formula & space group & case & theory & remark & surface energy [J/m²] \\
\hline
hexagonal Al$_3$Ca & #194 & (0001) surface plane & r2SCAN & - & 0.91 \\
triclinic Zr$_8$O$_{15}$ & #1 & (001) surface plane & r2SCAN & may be polar & 1.16 \\
Tl2Ag2HgZn3As4Se12 & C2 & (110) surface & r2SCAN & - & 0.34 \\
CaPrCo4P4 & P4/mmm & (001) surface & r2SCAN & - & 1.07 \\